Calculated properties

Calculations on tetragonal ZnMn4O5 (No. 82) (start: r²SCAN) with DFT (r2SCAN) yield a band gap of the r2SCAN starting point for G0W0 of 0.45 eV. With DFT (r2SCAN), we obtain for trigonal MnAs2O6 (No. 162) a band gap of the r2SCAN starting point for G0W0 of 2.15 eV. With DFT (r2SCAN), we obtain for rhombohedral BaMn(TeO3)2 (No. 148) (start: r²SCAN) a band gap of the r2SCAN starting point for G0W0 of 2.60 eV. With DFT (r2SCAN), we obtain for Cs2KFeF6 (Fm-3m) (start: r²SCAN) a band gap of the r2SCAN starting point for G0W0 of 2.85 eV. Calculations on tetragonal SrCaFe2O4 (No. 121) (start: r²SCAN) with DFT (r2SCAN) yield a band gap of the r2SCAN starting point for G0W0 of 1.08 eV. With DFT (r2SCAN), we obtain for MnHf(BO3)2 (R-3) (start: r²SCAN) a band gap of the r2SCAN starting point for G0W0 of 3.66 eV. Calculations on alpha-Cr2O3 with DFT (r2SCAN) yield a band gap of the r2SCAN starting point for G0W0 of 2.59 eV. Calculations on cubic CsFeO2 (start: r²SCAN) with DFT (r2SCAN) yield a band gap of the r2SCAN starting point for G0W0 of 3.04 eV.